Calculated properties

GGA-PBEsol run on Rb2NaTa3O9 (P-3m1, No. 164) (remark: doubtful) finished: hole effective mass mh* harmonically averaged over directions = 1.481 m_e
DD-r2SCANH run on BeAg2GeO4 (I-4, No. 82) finished: computed bandgap energy = 3.09 eV